{"compound": "Nb4Cu", "space_group": "Fmmm", "method": "HSE06 hybrid DFT", "electronic DOS in a window of about ±0.2 eV centered on the Fermi energy [states/eV per atom]": 0.722}
{"compound": "MgZr3", "space_group": "I4/mmm", "system": "-1.5% biaxial strain in the (001) plane", "method": "r2SCAN+D3(BJ)", "remark": "doubtful: the average over energy may be far from the value at the Fermi level itself, and can even change the other way", "electronic DOS in a window of about ±0.2 eV centered on the Fermi energy [states/eV per atom]": 0.750}
{"compound": "CoNiAgIr", "space_group": "Pmm2", "system": "+0.5% uniaxial strain along [010]", "method": "vdW-DF-cx", "electronic DOS in a window of about ±0.2 eV centered on the Fermi energy [states/eV per atom]": 1.422, "average vF [10⁵ m/s]": 1.992, "spin polarization around the Fermi energy [%]": -44.15, "largest single-site spin moment (m_max) [μB]": 1.631}
{"compound": "Y3Ru2Ni", "space_group": "P4/mmm", "method": "r2SCAN meta-GGA", "remark": "doubtful", "electronic DOS in a window of about ±0.2 eV centered on the Fermi energy [states/eV per atom]": 0.418}
{"compound": "Ca2Au2PSb", "space_group": "P3m1", "system": "at 3 GPa", "method": "HSE06 hybrid DFT", "electronic DOS in a window of about ±0.2 eV centered on the Fermi energy [states/eV per atom]": 0.037}
{"compound": "CsNaMoCl6", "space_group": "P312", "method": "LDA+U", "electronic DOS in a window of about ±0.2 eV centered on the Fermi energy [states/eV per atom]": 0.815, "spin polarization around the Fermi energy [%]": 100, "largest single-site spin moment (m_max) [μB]": 1.563}
{"compound": "Ta2NbMoC3", "space_group": "R3m", "method": "r2SCAN meta-GGA", "electronic DOS in a window of about ±0.2 eV centered on the Fermi energy [states/eV per atom]": 0.433}
{"compound": "ordered Sn0.375Si0.625", "space_group": "R3m", "method": "HSE06 hybrid DFT", "electronic DOS in a window of about ±0.2 eV centered on the Fermi energy [states/eV per atom]": 0.114}